With DFT (LDA), we obtain for WPb₂ (#180) a theoretical energy gap of 0.00 eV. With HSE06@PBE, we obtain for a two-dimensional (2D) nanosheet of Sb₂SSeTe (#160) (1-layer-thick film) a theoretical energy gap of 1.26 eV. Calculations on Sc₂ZnS₄ thiospinel with DFT-PBEsol yield a theoretical energy gap of 0.38 eV. Measurements on it find a band gap of 2.1 eV (spinel). With HSEsol, we obtain for the (100) surface of SnSiO4 (I-4) (10.5 Å film) a theoretical energy gap of 4.29 eV. With DFT-r2SCAN, we obtain for HgP₄ (#14) a theoretical energy gap of 0.83 eV. With DFT (LDA), we obtain for ZrHfO₄ (#59) a theoretical energy gap of 4.18 eV. With DFT (LDA), we obtain for Ga₂AlBP₄ (#8) a theoretical energy gap of 0.82 eV. With HSEsol, we obtain for TiFeCl₆ (#146) a theoretical energy gap of 1.71 eV. With DFT (LDA), we obtain for a sheet of Ga2AsI (Cm) (2 layers) a theoretical energy gap of 0.00 eV. With HSE06@PBE, we obtain for a (110) film of ZnSe (about 12 Å thick, with O for the outermost Se) a theoretical energy gap of 1.41 eV. Calculations on Ga₂AlAs₂Sb (#156) with HSE06+D3(BJ) yield a theoretical energy gap of 0.50 eV. Calculations on a (100)-oriented PbSnSTe surface (#59) (film thickness 8.7 Å) with DFT-HSE06 yield a theoretical energy gap of 0.98 eV.